Calculations on Pb3 Si5 (Cm) with PBEsol yield an enthalpy of formation of 0.35 eV/atom.

With LDA, we obtain for Ru3Rh2Pt (P3m1) an enthalpy of formation of 0.04 eV/atom.

Calculations on Hf1 La2 Y1 (Pmmm) with PBEsol yield an enthalpy of formation of 0.16 eV/atom.

Calculations on Rb5AgO2Te (P4/mmm) with HSE06 yield an enthalpy of formation of -0.97 eV/atom.